Calculated properties

iron diantimonide (FeSb<sub>2</sub>) [No. 58], input symmetry: Pnn2, No. 34
functional: rVV10
remark: doubtful
DOS near E<sub>F</sub> (about ±0.2 eV): 0.536 states/eV per atom

RuPtNi2Al4 [R-3m]
functional: r²SCAN
DOS near E<sub>F</sub> (about ±0.2 eV): 0.562 states/eV per atom

AgAl intermetallic [No. 187], +2% (0001) biaxial strain
functional: GGA-PBE
DOS near E<sub>F</sub> (about ±0.2 eV): 0.262 states/eV per atom
avg. Fermi velocity v<sub>F</sub>: 9.618 10⁵ m/s

CoNi<sub>3</sub>Si<sub>4</sub> (cobalt nickel silicide) [No. 146], +2% strain applied along the [0001] axis
functional: GGA-PBEsol
DOS near E<sub>F</sub> (about ±0.2 eV): 0.289 states/eV per atom
strain energy: 3.088 meV/atom
tension-positive uniaxial stress: 4.446 GPa

TaWSe<sub>3</sub>Te [No. 156]
functional: rev-vdW-DF2
DOS near E<sub>F</sub> (about ±0.2 eV): 0.477 states/eV per atom

LuIn<sub>3</sub> intermetallic [No. 221], constrained to the LaIn<sub>3</sub> lattice
functional: GGA-PBEsol
remark: doubtful
DOS near E<sub>F</sub> (about ±0.2 eV): 0.414 states/eV per atom
avg. Fermi velocity v<sub>F</sub>: 7.995 10⁵ m/s

Hf<sub>2</sub>TiC<sub>3</sub> (hafnium titanium carbide) [No. 139]
functional: GGA-PBEsol
DOS near E<sub>F</sub> (about ±0.2 eV): 0.139 states/eV per atom

AlAgOSe [No. 25]
functional: r²SCAN+D4
DOS near E<sub>F</sub> (about ±0.2 eV): 0.124 states/eV per atom

CoPtCu intermetallic [No. 156], +4.5% (0001) biaxial strain
functional: GGA-PBE
DOS near E<sub>F</sub> (about ±0.2 eV): 1.138 states/eV per atom
avg. Fermi velocity v<sub>F</sub>: 2.992 10⁵ m/s
spin polarization around the Fermi energy: -65.56 %
largest atomic spin magnetic moment: 1.838 μB
strain energy: 55.52 meV/atom
avg. in-plane stress (+ = tension): 13.07 GPa

NiPdGeSi [No. 6], +1.6% strain applied along the [100] axis
functional: GGA-PBE
DOS near E<sub>F</sub> (about ±0.2 eV): 0.304 states/eV per atom

LaYTi<sub>2</sub>O<sub>6</sub> (lanthanum yttrium titanium oxide) [No. 123]
functional: GGA-PBEsol
DOS near E<sub>F</sub> (about ±0.2 eV): 0.411 states/eV per atom

vanadium(II) selenide (VSe) [No. 194], constrained to the VP lattice
functional: WC
DOS near E<sub>F</sub> (about ±0.2 eV): 0.709 states/eV per atom